First-principles data

- Ca₂Pb₃O₈ (C2/m): vdW-DF3-opt2 calculated electronic band gap 1.08 eV